crystal & symmetry & theory & result \\
\hline
orthorhombic MoTm2SbO8 & Cmmm & r²SCAN+U & Mo-site m_spin magnitude (incl. SOC, excl. 4f moments) 0.52 Bohr magnetons \\
K3Nd3PaS8 & R-3m & r²SCAN+rVV10 & Pa-site m_spin magnitude (incl. SOC, excl. 4f moments) 0.86 Bohr magnetons; net non-4f spin moment including spin–orbit interaction 0.95 μB per formula unit \\